DFT results

According to PBE+D3(BJ), a neutral Mo vacancy in TaMoSSe3 (P3m1) (24-site supercell) has an electronic DOS in a window of about ±0.4 eV centered on the Fermi energy of 0.673 states/eV per atom.

According to RPBE, RuIr3O8 (Cmmm) has an electronic DOS in a window of about ±0.4 eV centered on the Fermi energy of 0.489 states/eV per atom.

According to PBEsol, a neutral H interstitial in TiHfCN (R3m) (28-atom cell) has an electronic DOS in a window of about ±0.4 eV centered on the Fermi energy of 0.296 states/eV per atom.

At the LAK level, a Ti dopant on a Nb site in TaNbAsP (Imm2) (20% Ti-doped) shows an electronic DOS in a window of about ±0.4 eV centered on the Fermi energy of 0.240 states/eV per atom.

According to PBE, a neutral Cu-on-Al antisite in Cu3Al (P4/mmm) (32-site supercell) has an electronic DOS in a window of about ±0.4 eV centered on the Fermi energy of 0.316 states/eV per atom.

At the r2SCAN level, a Zn dopant on an Al site (next to 4 Ag, 1 Cu and 1 Ni) in NiAg2Cu2Al5 (Cm) (on 1 of 15 sublattice sites) shows an electronic DOS in a window of about ±0.4 eV centered on the Fermi energy of 0.246 states/eV per atom.

At the PBEsol level, a C dopant on a B site in ScRh3B (Pm-3m) (12.5% C-doped) shows an electronic DOS in a window of about ±0.4 eV centered on the Fermi energy of 0.502 states/eV per atom.

At the LDA level, a neutral Sn vacancy in VSnO4 (Cmmm) (24-site supercell) (remark: doubtful) shows an electronic DOS in a window of about ±0.4 eV centered on the Fermi energy of 0.002 states/eV per atom.